Calculated properties

[HSE06] GaB2P3 [No. 44]: theoretical smallest direct gap = 1.464 eV, reciprocal of the direction-averaged inverse hole effective mass = 0.282 m0
[HISS] Rb2CuAuCl2Br4 [I4/mmm], (100) surface, 11.1 Å film: electron affinity χ = 5.46 eV
[r2SCAN] Ca3InGa [No. 63], (001) facet, 7.9 Å thin film: average nearest-neighbor distance ⟨dNN⟩ = 3.191 Å, film thickness t from the outermost nuclear positions = 5.431 Å, separation of the closest pair of atoms = 3.148 Å
[r2SCAN] Ta2Cr [I4/mmm]: N(E) within ~0.2 eV of EF = 1.118 states/eV per atom, mean magnitude of the group velocity on the Fermi surface = 3.806 10⁵ m/s
[PBEsol] BaO [No. 136], substitutional Y on the Ba site, on 1 of 16 sublattice sites: substitutional energy = -1.53 eV
[HSE12] Ta2WSe4Te2 [P3m1], I substituting for Se (site 2 of 4), 1 in 16 (remark: doubtful: the cells may differ in a second way, such as a distortion that only some of them made, so their differences needn't come from the stated change): N(E) within ~0.4 eV of EF = 0.267 states/eV per atom
[rVV10] La2SeF2Cl2 [No. 166]: theoretical widest band gap in the vicinity of the Fermi level = 2.478 eV, theoretical highest occupied to lowest unoccupied eigenvalue gap = 2.478 eV
[HSE06] Si10C9Br [No. 8], close dopant pair (remark: doubtful: the cells may differ in a second way, such as a distortion that only some of them made, so their differences needn't come from the stated change): theoretical highest occupied to lowest unoccupied eigenvalue gap = 0.000 eV
[r2SCAN+rVV10] Ti2Cr2C3N [No. 166]: N(E) within ~0.2 eV of EF = 0.438 states/eV per atom
[r2SCAN+SOC] YHg3 [No. 194], (0001) facet, 9.7 Å thin film (remark: doubtful: it includes the strain energy of another functional's geometry): E_surf = 0.81 J/m2
[r2SCAN+D3(BJ)] InS [No. 166], two-dimensional crystal, N = 3 layers: cleavage energy = 0.28 J/m2
[r2SCAN] Ti2Pt [No. 139], (100) facet, 11.0 Å thin film: work function φ = 3.75 eV
[PET-OMat-S (machine-learned potential)] Y3Pd2Sn3 [No. 157], substitutional Pt on the Pd site, on 1 of 6 sublattice sites: substitutional energy = -0.51 eV
[r2SCAN] Ti2BN [No. 63], (001) facet, 7.5 Å thin film: work function φ = 3.41 eV
[MACE-MPA-0 (machine-learned potential)] HfPtTe4 [No. 164], neutral Te vacancy (next to 3 Hf), 24-site supercell, all Δμ = 0 relative to the elemental phases (remark: doubtful: it includes the strain energy of another functional's geometry): defect formation energy = 2.77 eV
[r2SCAN+rVV10] SiN2 [No. 205], substitutional Ti on the Si site, on 1 of 16 sublattice sites: theoretical highest occupied to lowest unoccupied eigenvalue gap = 2.201 eV